When Ru on Al's site in alpha-Al2O3 (R-3c) (net spin 3 μB at charge +2 and 2 μB at charge +1) is calculated with DFT (r2SCAN) (remark: such barriers missed their lab check, and real ones can be far lower), the classical capture barrier from the configuration-coordinate curves (hole capture at charge +1) is 0.00 eV and the Marcus capture barrier (hole capture at charge +1) is 0.00 eV.
When the 12 Zn atoms in amorphous In-Zn mixed oxide with a molar In-to-Zn ratio of 5:1 (defect-free quenched configuration #2) is calculated with DFT (r2SCAN) (remark: not checked against measurements; a learned potential made the glass), the standard deviation over atoms of the initial-state Zn 1s shift is 0.18 eV, the lowest initial-state Zn 1s binding-energy shift (relative to their mean) is -0.34 eV and the highest initial-state Zn 1s binding-energy shift (relative to their mean) is 0.40 eV.
We ran a collision-limit estimate on PBE0-D3(BJ) on the gas-phase reaction HfCp(OiPr)3 → HfCp(OiPr)2 + OiPr (remark: not checked against measurements) and found that its log10 of an upper bound on the high-pressure rate constant in s⁻¹ (200 °C) is -29.7, its log10 of an upper bound on the high-pressure rate constant in s⁻¹ (300 °C) is -20.9 and its log10 of an upper bound on the high-pressure rate constant in s⁻¹ (400 °C) is -14.7.
We ran transition-state theory on rev-vdW-DF2//r2SCAN+rVV10 on the reaction O-H* + MoO2Cl2 → O-MoO2Cl* + HCl at a full inhibitor layer of pinacolborane (bound by HBpin + H* → BC6H12O2* + H2; 2.8 per nm²) on amorphous SiO2 film surface with an areal OH density of 4.1/nm² (1.45 nm² periodic slab, gas held at 10 Pa) (remark: not checked against measurements; one patch of a glass that a learned potential made; the reference layer relaxed to a lower form; the slab has a lower form; with estimated vibrations) and found that its log10 of the net rate per site in s⁻¹, ignoring competing reactions (250 °C) is -15.5, its log10 of the net rate per site in s⁻¹, ignoring competing reactions (400 °C) is -12.1 and its log10 of the net rate per site in s⁻¹, ignoring competing reactions (550 °C) is -9.9.
When a C atom (in C7H12NOZr; bonded to H, 2 C and Zr; one of 5 alike) of the adsorbed product of the step O-Zr(C5H5)(NMe2)2* + H2O → O-Zr(C5H5)(NMe2)(OH)* + HNMe2 (earlier: ZrCp(NMe2)3 binds at O-H and loses NMe2 as HNMe2) on hydroxylated monoclinic ZrO2(-111), with 4.5 bridging OH per nm² (coverage 0.75 per nm²) is calculated with HSE06 ΔSCF on r2SCAN+rVV10 geometries (remark: its lab check passed, but had no case like this; the product may have lower forms), the core-level C 1s binding energy (from the vacuum level of the adsorbate-free surface, calibrated to one measured line) is 289.57 eV.
We ran r2SCAN-D4//ωB97X-D3(BJ) on the EI fragmentation NbBr + e⁻ → Br⁺ + Nb + 2e⁻ in the gas phase (remark: not checked against measurements; includes a large, rough spin-orbit shift) and found that its thermochemical threshold energy at 0 K is 15.73 eV.
When H2O_ads + O_ads → 2 OH_ads on the (0001) surface of cobalt is calculated with rev-vdW-DF2, the O-H distance in the transition state (breaking bond) is 1.42 Å, the H-O distance in the transition state (forming bond) is 1.09 Å, the magnitude of the transition state's imaginary frequency (rigid slab) is 370 cm-1, the net Bader charge on the adsorbate in the transition state is -1.06 e and the zero-point correction to the forward barrier is -0.10 eV.
When the reaction O-H* + Hf(OtBu)4 → O-Hf(OtBu)3* + tBuOH (Hf(OtBu)4 = tetrakis(tert-butoxo)hafnium) at a full inhibitor layer of trimethoxy(propyl)silane (bound by Si(nPr)(OMe)3 + H* → SiC5H13O2* + CH4O; 2.5 per nm²) on amorphous HfO2 with 6.7 OH per nm² (1.19 nm² cell) is calculated with optB88-vdW//r2SCAN+rVV10 (remark: not checked against measurements; from a constrained structure, not a true saddle; one patch of a glass that a learned potential made), the transition-state energy (relative to the separated reactants) is 3.34 eV and the shift of the transition-state energy by the inhibitor (inhibited less uninhibited surface, each at its best site) is 5.39 eV.
We ran rev-vdW-DF2 on CCHC(C)CO on Ru(10-11) and found that its net Bader charge on the adsorbate is -1.36 e, its work function change on adsorption (one adsorbate per 0.93 nm²) is 0.18 eV and its highest harmonic wavenumber of the adsorbate is 3042 cm-1.
We ran HSE06-D3(BJ)//r2SCAN+rVV10 on the reaction [C5H7O2]* + Hf(OiPr)4 → OiPr* + [C5H7O2]Hf(OiPr)3 (Hf(OiPr)4 = tetraisopropoxohafnium) at a full inhibitor layer of acetylacetone (enol) (bound by Hacac + NH2* → C5H7O2* + NH3; 3.4 per nm²) on a-Si3N4 with an areal density of 4.3 per nm² for NH2 and 4.3 per nm² for NH (in-plane cell area 1.16 nm²) (remark: not checked against measurements; from a constrained structure, not a true saddle; its edge-sharing tetrahedra may be unusually reactive; one patch of a glass that a learned potential made; the slab has a lower form) and found that its transition-state energy (relative to the separated reactants) is 4.69 eV.
We ran HSE06 ΔSCF on HSE06+D3(BJ) geometries on an Al atom (bonded to 4 O at 1.71 to 1.93 Å; 2.0 Å into the amorphous Al2O3 from the interface) in a stack of SnO(001) with an amorphous Al2O3 overlayer (remark: atoms' shifts narrowly missed their lab check; one small model of the interface; the frozen core made Al's shifts 12% off in test molecules) and found that its core-level Al 2p binding-energy shift (relative to the mean line inside the amorphous Al2O3) is -0.71 eV.
We ran harmonic transition-state theory on rev-vdW-DF2 on the decomposition of surface-bound CH2OH to surface-bound CH2 and OH on silicon-terminated Mo5Si3(110) (remark: this method missed its lab check on barriers) and found that its log10 of the forward rate constant in s⁻¹ (200 °C) is 8.9, its log10 of the forward rate constant in s⁻¹ (300 °C) is 9.6, its log10 of the forward rate constant in s⁻¹ (400 °C) is 10.1 and its log10 of the backward rate constant in s⁻¹ (300 °C, per site at unit coverages) is -1.8.
We ran G₀W₀@r2SCAN + r2SCAN+rVV10 relaxation energies on the point defect Ni_i in wurtzite cadmium selenide (remark: a lower state may be missing; spin-orbit coupling matters here, and is left out; less sure for a partly filled d or f shell; a doubtful quasiparticle; not converged with the cell's size; not checked against measurements) and found that its transition level above valence band (+1/0) is 2.12 eV.
When CH3CH2CH3* → CH3CH2CH2* + H* on Al/Ni-terminated NiAl(110) is calculated with harmonic transition-state theory on rev-vdW-DF2 (remark: this method missed its lab check on barriers), the log10 of the forward rate constant in s⁻¹ (200 °C) is -1.0, the log10 of the forward rate constant in s⁻¹ (300 °C) is 1.2, the log10 of the forward rate constant in s⁻¹ (400 °C) is 2.8, the log10 of the backward rate constant in s⁻¹ (300 °C, per site at unit coverages) is 7.3 and the log10 of the reaction probability per collision from the gas (300 °C) is -11.5.
We ran hybrid DFT (HSE06) on the point defect N_O in HZO (Pc, monoclinic) (polar orthorhombic phase, Hf and Zr in alternate (001) planes, charge +2, spin 1/2, on the O site with 2 Hf and 1 Zr at a mean 2.11 Å, about C1 symmetry, nucleus: Zr with 6 O at 2.05 to 2.23 Å and 1 N at 2.22 Å, 2.22 Å from the atom with the most spin) (remark: the isotropic part lacks core polarization) and found that its axial ⁹¹Zr hyperfine coupling b (A∥ = a + 2b) is -0.21 MHz.
When gaseous RuMe3⁺ (cation of: trimethylruthenium) is calculated with ωB97M-V//ωB97X-D3(BJ), the ground-state spin multiplicity is 3.
We ran optB88-vdW//r2SCAN+rVV10 on the reaction PhPO3H2 → C6H6O3P* + H* (by O-H scission; PhPO3H2 = phenylphosphonic acid) on clean Cu(111) (in-plane cell area 0.88 nm²) (remark: not checked against measurements) and found that its reaction energy (from the separated reactants to the adsorbed products) is -1.52 eV.
We ran DFT (r2SCAN) on P on Si's site next to a vacancy of Si in 4H-SiC (P63mc) (in the lowest form on its migration path) (remark: a rival form or path lies close; the supercell may bias an open shell's anisotropy; not checked against measurements) and found that its lowest principal value of the elastic dipole (positive if it expands the crystal) (charge -2, Fermi level at the valence band top) is -5.0 eV, its middle principal value of the elastic dipole (positive if it expands the crystal) (charge -2, Fermi level at the valence band top) is 2.9 eV and its highest principal value of the elastic dipole (positive if it expands the crystal) (charge -2, Fermi level at the valence band top) is 7.1 eV.
We ran B3LYP-D4/C-PCM with no outer waters on [MoO2(O2)(OH)]- (solvent: water) (roughly trigonal bipyramidal, singlet, ligand bound by 2 O; ligand, in any protonation state: peroxide) and found that its shortest bond length from Mo to the ligand's O is 1.931 Å, its longest bond length from Mo to the ligand's O is 1.986 Å, its bond length from Mo to oxo is 1.722 Å and its bond length from Mo to hydroxide is 1.924 Å.
We ran r2SCAN on r2SCAN+rVV10 geometries on an F atom (bonded to In of the surface; F-surface In 2.09 Å) of reacted ClF3 (split into ClF2O (with O from the slab, on In) and F (on In)) on am-InGaZnO4 with a surface OH concentration of 6.9 per nm² (surface coverage 0.86 nm⁻²) (remark: one small patch, and a learned potential made the glass; the surface is metastable, as it has a lower form; other products may be lower) and found that its Bader charge of F (ground state) is -0.78 e, its Bader charge of F (with the core hole, counting its charge) is -0.02 e and its adsorbate's gain of Bader electrons with the core hole (which overstates the charge transfer) is 0.28.
When the gas-phase dissociation Si(allyl)F3 → Si(allyl)F2 + F is calculated with CCSD(T)//ωB97X-D3(BJ) (remark: not checked against measurements), the bond dissociation energy at 0 K is 6.88 eV.
When TaNI4* → TaNI3* + I* on the N-terminated ε-TaN(10-11) surface is calculated with RPBE//rev-vdW-DF2, the activation barrier from the adsorbed reactant is 0.00 eV.
When the point defect Li_i in zinc-blende indium(III) arsenide (F-43m, cubic) (in the q = +1 charge state) is calculated with DFT-PBEsol (remark: the host's gap nearly or wholly closes in this functional), the on-site force constant of Li (in any direction) is 2.0 eV/Å².
We ran harmonic transition-state theory on rev-vdW-DF2 on the reaction RhO(Me-amd)* → Rh(Me-amd)* + O* on Rh(111) (Me-amd: N,N'-dimethylacetamidinate) (remark: this method missed its lab check on barriers) and found that its log10 of the forward rate constant in s⁻¹ (200 °C) is 9.0, its log10 of the forward rate constant in s⁻¹ (300 °C) is 9.8, its log10 of the forward rate constant in s⁻¹ (400 °C) is 10.3 and its log10 of the backward rate constant in s⁻¹ (300 °C, per site at unit coverages) is 11.1.
When the reaction of adsorbed N2H4 with adsorbed F to give adsorbed NH2NH and adsorbed HF on Mo(110) pre-covered with 7.1 F atoms per nm² (slab cell with a surface area of 1.12 nm²) is calculated with RPBE//rev-vdW-DF2 (remark: not checked against measurements; the layer rearranges into a higher form than its reference, and a lower one may exist; an adsorbed state may be short-lived), the reaction energy (each species adsorbed separately) is 0.47 eV.
We ran PBE0-D3(BJ)//ωB97X-D3(BJ) on gaseous AlMeBr (name: bromo(methyl)aluminium) (remark: not checked against measurements) and found that its vertical ionization energy is 7.80 eV, its vertical electron affinity is 1.11 eV, its adiabatic electron affinity is 1.52 eV and its anion vertical detachment energy is 1.89 eV.
We ran r2SCAN-D4//ωB97X-D3(BJ) on the splitting of a free GaF3(CO) molecule into neutral GaF2(CO) and F fragments (remark: not checked against measurements) and found that its bond dissociation energy at 0 K is 5.35 eV.
When rock salt Al0.67Sc0.33N with Be on 8.33% of the cation sites and O on 8.33% of the anion sites (stress-free, one quasi-random Al28Sc16Be4N44O4 cell) is calculated with DFT (LDA) (remark: not checked against measurements), the lattice constant a is 4.171 Å.
We ran r2SCAN+rVV10//rev-vdW-DF2 on the elementary step CHC* + * → C2* + H* on CoSi2(111) with Si termination (remark: not checked against measurements) and found that its reaction energy (each species adsorbed separately) is 0.44 eV.
When an O atom (bonded to 4 In at 2.13 to 2.39 Å) in amorphous In-Ga-Zn oxide (In:Ga:Zn = 3:1:1) (defect-free, quenched sample 4) is calculated with DFT (r2SCAN) (remark: such values missed their lab check; a learned potential made the glass), the quadrupole coupling C_Q of ¹⁷O is 1.17 MHz and the field-gradient asymmetry η is 0.41.
We ran PBE0-D3(BJ)//ωB97X-D3(BJ) on the splitting of a free BBrI molecule into neutral BBr and I fragments (remark: not checked against measurements) and found that its bond dissociation energy at 0 K is 2.31 eV.
We ran hybrid DFT (HSE06) on the point defect Ga_i in hexagonal gallium(III) nitride (charge +2, spin 1/2, about C3v symmetry, nucleus: N with 4 Ga at 1.95 to 1.97 Å, 2.73 Å from the atom with the most spin, mean of 3 alike) and found that its isotropic ¹⁴N hyperfine coupling a is 34.2 MHz, its axial ¹⁴N hyperfine coupling b (A∥ = a + 2b) is 3.87 MHz, its quadrupole coupling eQVzz/h of ¹⁴N is 0.58 MHz, its field-gradient asymmetry η is 0.27, its net spin on the atom (in its Voronoi cell) is 0.081 electrons and its net s spin on the atom (in its PAW sphere) is 0.012 electrons.